MACE-MPA-0 (machine-learned potential) run on CuZnO2 (space group P3m1) finished: elastic constant C44 = 20.51 GPa, Poisson's ratio from the Hill-averaged bulk and shear moduli = 0.413, longitudinal wave velocity of the polycrystalline aggregate = 5.325 km s⁻¹, isotropic aggregate V_S = 2.045 km s⁻¹, Debye temperature Θ_D from the average sound velocity = 301.0 K
GGA-PBE run on rocksalt HfN finished: elastic constant C44 = 113.8 GPa, Poisson's ratio from the Hill-averaged bulk and shear moduli = 0.260, longitudinal wave velocity of the polycrystalline aggregate = 5.881 km s⁻¹, isotropic aggregate V_S = 3.347 km s⁻¹, Debye temperature Θ_D from the average sound velocity = 490.6 K [observed: C44 150 GPa (rock salt), Poisson's ratio 0.25 (cubic), Debye temperature 421 K (B1, calorimetric, computed per mole of metal atoms, not per mole of all atoms, low-temperature specific heat)]
SevenNet-l3i5 (machine-learned potential) run on wurtzite AlN (space group P63mc) finished: elastic constant C44 = 109.9 GPa, Poisson's ratio from the Hill-averaged bulk and shear moduli = 0.257, empirical Vickers hardness estimate = 17.34 GPa, longitudinal wave velocity of the polycrystalline aggregate = 10.47 km s⁻¹, isotropic aggregate V_S = 5.988 km s⁻¹, Debye temperature Θ_D from the average sound velocity = 901.0 K [observed: C44 118 GPa, Poisson's ratio 0.25 (ceramic, 298 K), Knoop hardness 1200 kgf/mm², or 11.77 GPa (ceramic, 100 g load), longitudinal speed of sound 11350 m/s, transverse speed of sound 6360 m/s, Debye temperature 1150 K (wurtzite)]
MACE-MPA-0 (machine-learned potential) run on Cu6S4SeTe (space group P3m1) finished: elastic constant C44 = 14.73 GPa
PET-OMat-S (machine-learned potential) run on TiTaRuAl (space group P4mm) finished: elastic constant C44 = 80.21 GPa, Poisson's ratio from the Hill-averaged bulk and shear moduli = 0.317, longitudinal wave velocity of the polycrystalline aggregate = 5.104 km s⁻¹, isotropic aggregate V_S = 2.643 km s⁻¹, Debye temperature Θ_D from the average sound velocity = 349.6 K
Stillinger-Weber (force field) run on HgZnSe2 (space group P63mc) finished: elastic constant C44 = 17.46 GPa, Poisson's ratio from the Hill-averaged bulk and shear moduli = 0.331, longitudinal wave velocity of the polycrystalline aggregate = 3.572 km s⁻¹, isotropic aggregate V_S = 1.795 km s⁻¹, Debye temperature Θ_D from the average sound velocity = 204.3 K
PET-OMat-S (machine-learned potential) run on Mg3HgSTe3 (space group P3m1) finished: elastic constant C44 = 11.98 GPa
GGA-PBEsol run on rock-salt ZrN (space group Fm-3m) finished: elastic constant C44 = 121.0 GPa, Poisson's ratio from the Hill-averaged bulk and shear moduli = 0.253, longitudinal wave velocity of the polycrystalline aggregate = 8.078 km s⁻¹, isotropic aggregate V_S = 4.644 km s⁻¹, Debye temperature Θ_D from the average sound velocity = 674.3 K [observed: C44 138 GPa (rock salt), Poisson's ratio 0.25, Debye temperature 515 K (calorimetric)]
PET-OMat-S (machine-learned potential) run on Au5Sb (space group R32) finished: elastic constant C44 = 22.08 GPa
PET-OMat-S (machine-learned potential) run on Hf2Zr2C3N (space group R-3m) finished: elastic constant C44 = 171.3 GPa, Poisson's ratio from the Hill-averaged bulk and shear moduli = 0.211, longitudinal wave velocity of the polycrystalline aggregate = 6.801 km s⁻¹, isotropic aggregate V_S = 4.114 km s⁻¹, Debye temperature Θ_D from the average sound velocity = 582.1 K
PET-OMat-S (machine-learned potential) run on MnVAsSb (space group P3m1) finished: elastic constant C44 = 90.32 GPa, Poisson's ratio from the Hill-averaged bulk and shear moduli = 0.266, longitudinal wave velocity of the polycrystalline aggregate = 4.113 km s⁻¹, isotropic aggregate V_S = 2.323 km s⁻¹, Debye temperature Θ_D from the average sound velocity = 293.0 K
MACE-MPA-0 (machine-learned potential) run on CdMgCl4 (space group I-4) (remark: doubtful: it relaxed to a cell whose proportions differ from the given one's by over 8%) finished: elastic constant C44 = 4.21 GPa
SevenNet-l3i5 (machine-learned potential) run on LaZnSbSe (space group P4/nmm) (remark: doubtful: it relaxed to a cell whose proportions differ from the given one's by over 8%) finished: elastic constant C44 = 14.95 GPa, Poisson's ratio from the Hill-averaged bulk and shear moduli = 0.407, longitudinal wave velocity of the polycrystalline aggregate = 3.217 km s⁻¹, isotropic aggregate V_S = 1.276 km s⁻¹, Debye temperature Θ_D from the average sound velocity = 145.7 K
r²SCAN run on Bi2InN3 (space group P-3m1) (remark: doubtful) finished: elastic constant C44 = 60.02 GPa, Poisson's ratio from the Hill-averaged bulk and shear moduli = 0.320, longitudinal wave velocity of the polycrystalline aggregate = 4.707 km s⁻¹, isotropic aggregate V_S = 2.424 km s⁻¹, Debye temperature Θ_D from the average sound velocity = 324.8 K
MACE-MPA-0+D3(BJ) (machine-learned potential) run on BiSbCl3I3 (space group P3) finished: elastic constant C44 = 2.72 GPa, Poisson's ratio from the Hill-averaged bulk and shear moduli = 0.276
PET-OMat-S (machine-learned potential) run on SrBeTiPb2 (space group P4/nmm) finished: elastic constant C44 = 26.36 GPa, Poisson's ratio from the Hill-averaged bulk and shear moduli = 0.310, longitudinal wave velocity of the polycrystalline aggregate = 3.257 km s⁻¹, isotropic aggregate V_S = 1.708 km s⁻¹, Debye temperature Θ_D from the average sound velocity = 194.7 K